TiWAl2Ru2 (Imm2)
functional: RPBE
mean density of states in a window of roughly ±0.2 eV centred on E$_F$: 1.218 states/eV per atom

K2TaCl6 (Fm-3m)
functional: WC
mean density of states in a window of roughly ±0.2 eV centred on E$_F$: 0.771 states/eV per atom

C15 ZrV$_2$, +1% biaxial strain parallel to (110)
functional: revPBE
mean density of states in a window of roughly ±0.2 eV centred on E$_F$: 1.879 states/eV per atom

ThSi$_2$ (I4/mmm)
functional: PBEsol
remark: doubtful
mean density of states in a window of roughly ±0.2 eV centred on E$_F$: 0.705 states/eV per atom

CoNi$_2$Cu (I-4m2)
functional: LDA
mean density of states in a window of roughly ±0.2 eV centred on E$_F$: 1.110 states/eV per atom
mean carrier speed at the Fermi energy: 2.492 10⁵ m/s
spin polarisation near the Fermi level: -69.58 %
largest local magnetic moment (spin contribution): 1.680 μ_B

BiSbTe$_3$ (R3m), at p = 8 GPa
functional: PBEsol
mean density of states in a window of roughly ±0.2 eV centred on E$_F$: 0.514 states/eV per atom

TiMo (R-3m)
functional: optB88-vdW
mean density of states in a window of roughly ±0.2 eV centred on E$_F$: 1.266 states/eV per atom
mean carrier speed at the Fermi energy: 4.043 10⁵ m/s
relative total energy (Cmmm phase taken as zero): 249.0 meV/atom

WMoP3Sb (Cm), on the lattice of WMoP3As
functional: BLYP
mean density of states in a window of roughly ±0.2 eV centred on E$_F$: 0.197 states/eV per atom